Simulation summary

Q: What does GGA-PBE give for tetragonal Eu$_{3}$W$_{2}$N$_{7}$ (space group I4/mmm)?
A: The site magnetic moment (max.) is 6.42 Bohr magnetons, the magnetization is 1.30 T, the magnitude of the spin polarisation of the Fermi-level density of states is 94 % and the lowest energy among non-FM spin configurations, referenced to FM is 33 meV per magnetic atom.

Q: What does r2SCAN meta-GGA give for cubic YNi$_{4}$Pb (space group F$\bar{4}$3m)?
A: The atomic volume is 14.7 A^3/atom.

Q: What does GGA-PBE give for triclinic Pb$_{5}$V$_{2}$O$_{10}$ (space group P1)?
A: The net magnetic moment μ is 0.00 μ_B/atom.

Task: estimate the r2SCAN meta-GGA result for tetragonal CoZnGe$_{2}$ (space group P4$_{2}$/mnm).
Answer: centroid of the occupied cobalt d states -2.66 eV

Q: What does r2SCAN meta-GGA give for tetragonal TiTc$_{2}$Ga (space group P4/mmm) (remark: the magnetic order is undecided)?
A: The net magnetic moment μ is 0.00 μ_B/atom.

Q: What does r2SCAN meta-GGA give for monoclinic NaMgI$_{3}$ (space group C2/m)?
A: The atomic volume is 39.6 A^3/atom.

Task: estimate the r2SCAN meta-GGA result for hexagonal Sc$_{2}$Zr$_{3}$Sn$_{3}$ (space group P6$_{3}$/mcm) (remark: the magnetic order is undecided).
Answer: net magnetic moment μ 0.00 μ_B/atom

Q: What does r2SCAN meta-GGA give for HgPdS2 (space group P21/c)?
A: The ε$_{elec}$ from r2SCAN is 11.16.